DFT results

DD-PBE0 on HSE06 geometries gives Ru on Ga's site in wurtzite GaN in P63mc (charge 0, spin 1/2, about Cs symmetry, nucleus: Ga with 4 N at 1.91 to 1.95 Å, 3.25 Å from the atom with the most spin, mean of 2 alike) (remark: the isotropic part lacks core polarization) an isotropic hyperfine parameter a(⁶⁹Ga) of 26.6 MHz and a Ga-69 dipolar hyperfine constant A_dip (A∥ = A_iso + 2A_dip) of 2.99 MHz.